Calculated properties

crystal; case; theory; remark; defect formation energy [eV]
GeP; neutral phosphorus vacancy (V_P) in a sheet, 48-atom supercell, P-rich conditions; r2SCAN; doubtful: a missing or small moment may come from starting with too little spin, or none; 2.38